First-principles data

compound & space group & system & method & remark & O 1s binding energy shift relative to defect-free bulk in the initial-state approximation (single atom 4.0 Å from the defect centre) [eV] \\
\hline
monoclinic HfO$_2$ & P2$_1$/c & pair made of C replacing O and Sc replacing Hf, charge state +3, at the O site coordinated by 3 Hf at 2.04–2.14 Å & r2SCAN & such values missed their lab check & 1.04 \\